| Crystal | System | Method | Remark | F-H bond length within the adsorbate [Å] |
|---|---|---|---|---|
| HF adsorbed on the Pt (111) facet | - | rev-vdW-DF2 | - | 0.95 |
| HF(ads) on Si-terminated t-MoSi2(112) (F precoverage = 14.5 nm⁻²) | A = 1.24 nm² | rev-vdW-DF2 | the surface itself rearranges; an adsorbed state may be short-lived; the layer has a lower arrangement that the search missed; may include a further rebuilding of the surface | 0.94 |